Crystal; Case; Theory; Remark; WF [eV]
GeSb2Se4; two-dimensional crystal, bilayer, 0° twist, Se over deeper-lying Se; rSCAN; doubtful; 5.8
zirconium(I) chloride; two-dimensional crystal, parallel-stacked bilayer, Cl on top of Zr; PBE+D2; -; 3.9